MgNiCuZn (F-43m)
functional: DFT-LDA
lowest optical phonon at the zone centre (negative if imaginary): 160.8 cm⁻¹